r²SCAN predicts that the trigonal Si3Ge2Sn(11-20) surface (P3m1) (8.1 Å layer with hydrogen surface passivation) has an ionization potential (IP) of 4.73 eV.

GGA-PBEsol predicts that a neutral In vacancy in InAs (P3m1) (36-atom cell, As-rich) (remark: doubtful) has an energy of formation of 2.89 eV.

GGA-PBE gives a neutral vacant Te site (VTe) (next to 1 Hf and 2 Pt) in a sheet of HfPtSe2Te2 (36-atom host supercell) a density of states N(E) averaged over approximately E_F ± 0.4 eV of 0.229 states/eV per atom.

PBE0@PBE predicts that N substituting for O (site 2 of 3) in Ta2O5 (Cmmm) (5% N) has a calculated energy gap between occupied and unoccupied states of 2.867 eV, a cell spin magnetic moment of 1 μB and a largest single-site spin moment (m_max) of 0.243 μB.

r²SCAN gives Bi incorporated on the vanadium sublattice (Bi_V) in orthorhombic HfVO4 (Pmn2_1) (on 1 of 4 sublattice sites) a cell spin magnetic moment of 1.997 μB and a largest single-site spin moment (m_max) of 1.031 μB.

r²SCAN gives a slab model of the (111) surface of Cr (elemental chromium) (with a thickness of about 11 Å) a density of states N(E) averaged over approximately E_F ± 0.2 eV of 0.934 states/eV per atom.

GGA-PBE gives the cubic niobium(IV) carbide(001) surface (13.5 Å thin film) an E_vac − E_F of 3.64 eV. Experimentally, NbC (Fm-3m) has a work function of 4.02 eV (298 K).

SevenNet-0 (machine-learned potential) gives a neutral Zr interstitial (Zr_i) in monoclinic ZrS2 (zirconium disulphide) (P2_1/c) (S-rich case, periodic cell with 24 atoms) an energy of formation of 2.91 eV.

GGA-PBE gives tetragonal LaSi2NbO8 (I-4m2) (remark: doubtful: it includes the strain energy of another functional's geometry) a ΔH_f of -2.69 eV per atom.

r²SCAN predicts that the beta-niobium subnitride(10-10) surface (P-31m) (4.6 Å thin film) has an E_vac − E_F of 3.52 eV.

HSE06@PBE gives the orthorhombic ordered ZnSe0.5Te0.5(100) surface (Pmn2_1) (4.1 Å thin film) an ionization potential (IP) of 6.37 eV.

r2SCAN+rVV10 gives a nanosheet of 2H-stannic sulfide (1-layer) an ionization potential (IP) of 7.12 eV. When SnS2 (P-3m1) is measured, the ionisation energy is 6.44 eV (single crystal, 300 K, slight surface contamination, possible band bending, XPS).

WC predicts that trigonal YGa2N3 (P3m1) has a calculated largest eigenvalue gap in the neighborhood of the Fermi level of 1.339 eV and a calculated energy gap between occupied and unoccupied states of 1.339 eV.

GGA-PBEsol predicts that a (111) film of LiCd (about 8 Å thick, with In for the outermost Cd) has a mean NN distance of 2.833 angstrom, a vertical distance between the top and bottom atoms of 6.712 angstrom and a distance from a substituted site to the nearest host atom in the film of 2.856 angstrom.

vdW-DF predicts that a neutral vacant C site (VC) in rhombohedral TiC (titanium(IV) carbide) (R-3m) (32-atom supercell at +3% (111) epitaxial strain) has a density of states N(E) averaged over approximately E_F ± 0.4 eV of 0.241 states/eV per atom.

GGA-PBE gives the rhombohedral PdNi(11-20) surface (R-3m) (6.6 Å thin film) an E_vac − E_F of 4.52 eV.

GGA-PBE gives monoclinic InGaScAlO6 (Cm) an E_mix (ref. InGaAl2O6 and InGaSc2O6, both Cm) of -47.83 meV/atom.

revPBE predicts that the (110) surface of B2 CoFe (Pm-3m) (10.0 Å film) has a density of states N(E) averaged over approximately E_F ± 0.2 eV of 0.615 states/eV per atom, a spin polarization near E_F of -45.20 % and a largest single-site spin moment (m_max) of 2.911 μB.

GGA-PBEsol gives Ta incorporated on the Nb sublattice (TaNb) in tetragonal NbSiAs (P4/nmm) (on 1 of 8 sublattice sites) a density of states N(E) averaged over approximately E_F ± 0.4 eV of 0.237 states/eV per atom.

PBE+D3 predicts that rhombohedral InTe (indium(II) telluride) (R3m) (remark: doubtful: the gap is so narrow that the bands may be inverted) has a conduction-band effective mass of 0.05 m_e. In experiments on InTe (tetragonal, I4/mcm), the electron mass is 0.09 m_e.

PET-OMat-S (machine-learned potential) predicts that trigonal GaAlNP (P3m1) has a c44 of 51.13 GPa, a ν_VRH of 0.269, a H_V (empirical estimate) of 9.100 GPa, a longitudinal wave speed c_L in a polycrystal of 7.074 km/s, a transverse wave speed c_T in a polycrystalline solid of 3.977 km/s and an elastic Debye temperature θ_D of 529.1 K.

DFT-LDA predicts that CdHgSTe (P3m1) (under +0.8% of biaxial strain in the (0001) plane (on the ordered crystal's own axes)) has a calculated energy gap between occupied and unoccupied states of 0.000 eV.

GGA-PBEsol gives a slab model of the (001) surface of PtNi2 (approx. thickness: 12 Å, orientation: {110} (parent cubic basis), substitution: Ru for outermost Ni) a mean NN distance of 2.543 angstrom, a vertical distance between the top and bottom atoms of 10.31 angstrom and a distance from a substituted site to the nearest host atom in the film of 2.550 angstrom.

GGA-PBE gives galena (lead sulphide) (Fm-3m) (remark: doubtful: it includes the strain energy of another functional's geometry) a ΔH_f of -0.55 eV per atom. When it is measured, the formation enthalpy is -100.4 kJ/mol (298 K).